Calculated properties

## DyHS in P4/nmm, #129
r²SCAN+rVV10 results
ΔE_f: -1.76 eV/atom

## Cu2HgTiTe4 in P-42m, #111
r2SCAN results
ΔE_f: -0.43 eV/atom

## Mg2AuIn in P4/mmm, #123
r2SCAN results
ΔE_f: -0.38 eV/atom

## Pa2PbC in P4/nmm, #129
r2SCAN results
ΔE_f: -0.20 eV/atom